Calculated properties

We ran r²SCAN on intermetallic MgNi15Al4 in P4/mmm, No. 123 and found that its average atomic basin volume of magnesium from Bader analysis is 4.7 Å³, its average atomic basin volume of nickel from Bader analysis is 13.2 Å³ and its average atomic basin volume of aluminum from Bader analysis is 5.0 Å³.
We ran r²SCAN+U shifted to the HSE06 gap on CsBaMnO4 in Pnma and found that its zero-frequency electronic refractive index is 1.92, its ε_∞ is 3.68, its RI at 589 nm is 1.97, its optical anisotropy Δn in the long-wavelength limit is 0.009, its Δn(589 nm) is 0.014 and its Abbe's number is 22.
We ran r²SCAN+rVV10 on C14H12BNO8 in P-1, No. 2 and found that its average atomic basin volume of carbon from Bader analysis is 9.2 Å³, its average atomic basin volume of hydrogen from Bader analysis is 4.0 Å³, its average atomic basin volume of boron from Bader analysis is 1.9 Å³, its average atomic basin volume of oxygen from Bader analysis is 17.3 Å³ and its average atomic basin volume of nitrogen from Bader analysis is 14.0 Å³.
We ran r²SCAN on intermetallic Ti8Co3Ag in P4/mmm, No. 123 and found that its volume is 15.1 Å³ per atom.